HSE06 predicts that PmHICl (R3m) (remark: 4f levels left out) has a calculated Eg (direct) of 4.43 eV, a calculated E_gap with SO coupling of 4.04 eV and a calculated direct band gap with SOC of 4.14 eV.

r²SCAN gives tetragonal Hf3Mn2Ga (P4/mmm) a calculated E_gap with SO coupling of 0.00 eV.

r²SCAN predicts that tetragonal VCuZn (I4mm) has a bulk resistivity times mean free path along the axis where the product is largest of 24.0 ×10⁻¹⁶ Ω m².

r²SCAN gives cubic NaLuPd6O8 (Pm-3) a CIE L* of 64, a color coordinate a* of 11, a yellowness (b*) of 0.00 and a C*ab of 11.

r²SCAN predicts that orthorhombic YCuSnSeS2 (Cmcm) has a principal component of the electric field gradient at the yttrium site of -1.82 ×10²¹ V/m², an yttrium electric field gradient (EFG) asymmetry parameter of 0.93, a principal component of the electric field gradient at the copper site of 2.75 ×10²¹ V/m², a copper electric field gradient (EFG) asymmetry parameter of 0.70, an absolute value of eQV_zz/h at the copper nucleus of 14.7 MHz and a Cu NQR frequency ν_NQR (highest line) of 7.90 MHz.

r²SCAN gives tetragonal FePt9Ga2 (P4/mmm) a Fermi-level DOS projected onto Fe 3d orbitals (per eV per Fe atom) of 0.16, a Fermi-level DOS projected onto Pt 5d orbitals (per eV per Pt atom) of 0.76, a Fermi-level DOS projected onto Ga 4s orbitals (per eV per Ga atom) of 0.038 and a Fermi-level DOS projected onto Ga 4p orbitals (per eV per Ga atom) of 0.096.

r²SCAN predicts that orthorhombic CaAuSn (Pnma) has an imaginary part of the interband dielectric function at 0.5 eV of 21, an imaginary part of the interband dielectric function at 0.75 eV of 18, an imaginary part of the interband dielectric function at 1 eV of 24, an imaginary part of the interband dielectric function at 1.25 eV of 22, an imaginary part of the interband dielectric function at 1.5 eV of 17 and an imaginary part of the interband dielectric function at 2 eV of 17.

r2SCAN+rVV10 predicts that AuInSnSe3 (Cmcm) has a CBM effective mass of 0.38 m_0.

r2SCAN+rVV10 gives Np2H2BrCl3 (Pm) an in-plane electron effective mass of 7.5 m_0, an electron effective mass mn* (density of states) of 13 m_0, an effective density of states in the conduction band at 300 K of 1.2e+21 cm⁻³, a CB1–CB2 separation within the CBM spin channel of 0.00 eV, a separation between the spin-up and spin-down conduction band minima of 0.01 eV and an effective mass of holes of 13 m_0.

r²SCAN predicts that triclinic KAsBrF3 (P-1) has a formation energy per atom of -2.2 eV atom⁻¹.

r²SCAN predicts that Tl2Pd3PtS6 (P-3m1) has a mean atomic volume of 22 Å³ per atom.

r²SCAN gives Mg2NiIn (P63/mmc) a Ni 3d electron count per atom (filled states) of 9.0, a DOS-weighted average of E − EF over occupied Ni 3d states of -1.52 eV, an In 5s electron count per atom (filled states) of 1.5, a DOS-weighted average of E − EF over occupied In 5s states of -5.78 eV, an In 5p electron count per atom (filled states) of 3.1 and a DOS-weighted average of E − EF over occupied In 5p states of -2.63 eV.

HSE06 predicts that monoclinic PdV2S6 (C2/m) has a calculated bandgap of 0.0 eV.

r²SCAN gives orthorhombic Ta2Ni5 (Ibam) a mean interband ε″ (800–2500 nm) of 47.

r2SCAN+rVV10 shifted to the HSE06 gap gives triclinic C12H7Cl4NO2S (P-1) a static index of refraction (electronic only) of 1.79, an ε∞ of 3.21, a n at 589 nm of 1.84, a double refraction at long wavelengths of 0.217, a birefringence (λ = 589 nm) of 0.238 and an Abbe's number of 22.

r2SCAN+U predicts that triclinic La3CrTi3O12 (P1) has a La 5d electron count per atom (filled states) of 1.1, a mean energy of the filled lanthanum 5d states measured from the valence band edge of -3.46 eV, a La 4f electron count per atom (filled states) of 0.2, a mean energy of the filled lanthanum 4f states measured from the valence band edge of -2.43 eV, a Cr 3d electron count per atom (filled states) of 4.0 and a mean energy of the filled chromium 3d states measured from the valence band edge of -2.09 eV.

r²SCAN predicts that monoclinic CuAuSe4 (P2_1/m) has a K/G of 1.65, a longitudinal sound velocity vL of 3.16 km s⁻¹, a shear wave velocity of 1.83 km s⁻¹, a Debye velocity of 2.04 km s⁻¹, a Debye temperature θD of 214 K and a theoretical minimum κL of 0.48 W/m·K.

r2SCAN+U gives monoclinic AcNp2O8 (Cm) a formation energy per atom of -2.9 eV atom⁻¹.

r2SCAN+rVV10 gives RbCu2PuBr6 (R-3) a shortest Cu–Br bond length of 2.35 Å, a shortest Pu–Br bond length of 2.88 Å and a shortest Rb–Br bond length of 3.37 Å.

r2SCAN+rVV10 predicts that monoclinic Ba2YIn2Bi4 (C2/m) has an average QTAIM atomic volume of Ba of 30.2 Å^3, an average QTAIM atomic volume of Y of 18.0 Å^3, an average QTAIM atomic volume of In of 27.6 Å^3 and an average QTAIM atomic volume of Bi of 44.8 Å^3.

r²SCAN gives La2Cu4AlSn3 (P-4m2) an imaginary part of the interband dielectric function at 0.5 eV of 49, an imaginary part of the interband dielectric function at 0.75 eV of 28, an imaginary part of the interband dielectric function at 1 eV of 19, an imaginary part of the interband dielectric function at 1.25 eV of 15, an imaginary part of the interband dielectric function at 1.5 eV of 17 and an imaginary part of the interband dielectric function at 2 eV of 18.

r²SCAN predicts that tetragonal IrZnGe (P4/nmm) (remark: metallic, and in good metals electrons carry most of the heat) has a K/G of 2.26, a longitudinal sound velocity vL of 4.59 km s⁻¹, a shear wave velocity of 2.42 km s⁻¹, a Debye velocity of 2.70 km s⁻¹, a Debye temperature θD of 320 K and a theoretical minimum κL of 0.83 W/m·K.

r2SCAN+rVV10 gives monoclinic SrSb3Se6 (P2_1/m) a N(EF) with SOC of 0.30 per eV per atom.

r²SCAN predicts that trigonal KLiBe2As2 (P-3m1) has a splitting of the top two valence bands of 0.00 eV.